Simulation summary

r²SCAN gives Sb1 Ti1 Zn1 [P4/nmm] a logarithmic volume derivative of the magnetic moment of 4.05 and a bulk modulus of elasticity of 86.8 GPa.